Calculated properties

Within LAK ΔSCF on r2SCAN geometries, an O atom (neighbours Ga at 1.81 Å (which has 4 O), Ga at 1.87 Å (4 O), In at 2.23 Å (6 O)) in low-density amorphous structure of InGaZnO4 at 5.24 grams per cubic centimetre (pristine, quenched model 3) (remark: not checked against measurements; a learned potential made the glass) is found to have an O 1s core-level shift (CLS) from the mean O binding energy in the pristine film of 0.19 eV.
Within r2SCAN ΔSCF, the Mg_Si–S_O center in alpha-quartz silicon(IV) oxide (space group P3_221, no. 154) (charge -2, atom: O with 1 Si at 1.56 Å and 1 Mg at 1.89 Å, 1.9 Å from the defect) (remark: such values missed their lab check) is found to have a binding-energy shift of the O 1s photoemission peak from its position in the defect-free material of -4.22 eV, an O 1s initial-state CLS vs. defect-free bulk of -3.90 eV and a final-state contribution to the O 1s core-level shift relative to the perfect crystal of -0.32 eV.